Computed values

At the HSEsol level, the (001) surface of WCo8 (space group I4/mmm) (3.5 Å film) shows a net moment of 1.7 μB per atom.
According to r2SCAN, FeCo3Ga4 (space group No. 123) (remark: doubtful) has a net moment of 0.4 μB per atom.
At the HSE06 level, a (1 1 0)-oriented surface of MnPd4 (space group No. 87) (4.3 Å thick film) (remark: not the ground state) shows a net moment of 1.0 μB per atom.
According to r2SCAN, a film, in (110) orientation, of TiVO4 (~14 Å thick ({112} of the parent tetragonal lattice)) has a net moment of 0.2 μB per atom.